According to DFT (r2SCAN), a neutral vacancy on the Sr sublattice in Al3MgSr (I-4m2) (45-atom supercell) has a density of electronic states g(E) within roughly 0.4 eV on either side of the Fermi level of 0.288 states/eV per atom.